First-principles data

gas-phase reaction Se(tBu)Cl → SeCl + tBu
functional: a collision-limit estimate on r2SCAN-D4//PBE0-D3(BJ)
remark: not checked against measurements
log10 of the upper limit to the high-pressure-limit rate constant (s⁻¹) at 200 °C: -5.6
log10 of the upper limit to the high-pressure-limit rate constant (s⁻¹) at 300 °C: -1.3
log10 of the upper limit to the high-pressure-limit rate constant (s⁻¹) at 400 °C: 1.7

amorphous InGaZnO4 of low density (5.53 g/cm³), O atom (bonded to 2 In, 1 Ga and 1 Zn at 1.86 to 2.23 Å), defect-free, quenched sample 4
functional: LAK on r2SCAN geometries
remark: such values missed their lab check; a learned potential made the glass
¹⁷O quadrupole coupling constant (C_Q): -2.39 MHz

β-Si3N4(0001) with 6.0 NH2 and 6.0 NH per nm², band of the antisymmetric N-H stretch of hydrogen-bonded NH2 bonded to Si (one mode per cell) at the reacting site after the step N-H* + MoF6 → N-MoF5* + HF, 1.5 nm² cell
functional: rev-vdW-DF2
remark: the product may have lower forms
mean length of the bonds involved in the stretch: 1.022 Å

polar orthorhombic Hf0.5Zr0.5O2 (space group 29) with a cation-site Ge fraction of 3.12%, zero stress, single Zr16Hf15GeO64 SQS, homogeneous polarization switching via Pbcm, O ions crossing the cation planes
functional: DFT-LDA
remark: not checked against measurements
barrier height for polarization switching: 146.7 meV per formula unit
energy of the switched state relative to the initial state, with the dopant sites unchanged: 0.3 meV per formula unit
Psp (half the switching charge along c): 70.4 μC/cm2

gaseous CH3I, 10 Pa in 100 Pa of N2
functional: unimolecular rate theory on PBE0-D3(BJ)
remark: the same calculation in ωB97M-V missed its lab check on main-group rates
lg(k_upper / s⁻¹) at 100 °C, one-step unimolecular decomposition, sum over channels: -20.0
lg(k_upper / s⁻¹) at 200 °C, one-step unimolecular decomposition, sum over channels: -13.4
lg(k_upper / s⁻¹) at 300 °C, one-step unimolecular decomposition, sum over channels: -9.1
lg(k_upper / s⁻¹) at 400 °C, one-step unimolecular decomposition, sum over channels: -6.1
conservative (lower-bound) decomposition temperature, total one-step unimolecular rate of 0.01 s⁻¹: 620 °C

reaction Pt(acac)2(g) + H2(g) → Pt(s) + 2 CH3C(O)CHCCH2(g) + 2 H2O(g), acac: acetylacetonate
functional: RPBE//rev-vdW-DF2
remark: this method missed its lab check, putting depositions too far uphill
ΔEel for the reaction: 1.75 eV
reaction free energy at 200 °C with each gas at 1 bar: -0.34 eV
reaction free energy at 300 °C with each gas at 1 bar: -0.76 eV
reaction free energy at 400 °C with each gas at 1 bar: -1.17 eV

amorphous oxide of Ga and Zn in the atomic ratio 1:5, O atom (bonded to 4 Zn; 3.17 Å from the defect) at interstitial H (charge -1; as H on metal; nearest metals Zn at 1.6 Å, Zn at 2.7 Å, Zn at 2.8 Å, Zn at 3.0 Å and Zn at 3.2 Å)
functional: HSE06 on r2SCAN geometries
remark: such values missed their lab check; a learned potential made the glass; usually not the lowest form at this charge; includes a lasting rearrangement of the glass
¹⁷O quadrupole coupling constant (C_Q): -1.49 MHz

TiO2 in the rutile structure, (110) film strained 50% of the way to the lattice of RuO2, space group Cmm2, the ideal rutile cell's axes a ≤ b
functional: r2SCAN+rVV10
remark: this method missed its lab check; functionals disagree on how polar it is; the cell is polar, so this may be a frozen ferroelectric's response; r2SCAN+rVV10 missed a lab check of how strain shifts anatase's soft mode; undoped rutile TiO2 comes out much too soft
soft phonon frequency for polarization along a: 92 cm^-1
soft-mode frequency (E ∥ b): 92 cm^-1
frequency of the soft mode polarized along c: 84 cm^-1
proportion of the ionic dielectric response along a arising from the soft phonon: 0.66
relative contribution of the soft mode to the lattice dielectric constant along b: 0.66
soft-mode fraction of the ionic dielectric constant along c: 0.44

the gas-phase dissociation SbCl2(NCO)⁺ → SbCl(NCO) + Cl⁺
functional: ωB97M-V//ωB97X-D3(BJ)
remark: not checked against measurements
dissociation energy D_0: 6.12 eV

the reaction Ru(C2H5)Cp(CO)2* → RuCp(CO)2* + C2H5* on Ru(0001) precovered with 10.1 O per nm², 1.59 nm² cell
functional: rev-vdW-DF2
remark: this method missed its lab check on clean surfaces' barriers; it binds differently on the clean surface
ΔETS relative to the clean surface (gas-phase reference for both): 2.06 eV

4H-SiC [P63mc], B on C's site next to F on C's site, 4H polytype, charge +2, Cs symmetry, local vibrational mode: the 2nd highest of 2, in a phonon gap
functional: HSE06 at r2SCAN's lattice
remark: its lab check passed, but had no case like this
ω_harm: 716 cm^-1

the gas-phase dissociative electron attachment e⁻ + AlH3(CO) → AlH2(CO)⁻ + H
functional: PBE0-D3(BJ)//ωB97X-D3(BJ)
remark: not checked against measurements
thermodynamic threshold (T = 0 K): 1.91 eV